Calculated properties

compound & case & functional & remark & most stable defect charge state with the Fermi energy at the amorphous La2O3 valence-band edge [e] & stable charge q with the Fermi energy at the amorphous La2O3 conduction-band edge [e] \\
\hline
an O vacancy with added 2 H near the interface of amorphous La2O3 on amorphous SiO2 & 1.8 Å into the amorphous La2O3 from interface 1 & TASK & one site in one model; shallow levels aren't counted; the passivant doesn't stay bonded at the defect; the defect moves or rebonds away from this site; includes a wider rearrangement of the stack; a stable charge may be missing; its depth differs with its charge & 4 & 0.00 \\
O vacancy near the amorphous La2O3/amorphous HfO2 interface & 5.8 Å from interface 2 in a-La2O3, coordinated by 4 La & HISS & one site in one model; shallow levels aren't counted; includes a wider rearrangement of the stack; a lower structure may be missing & 2 & 0.00 \\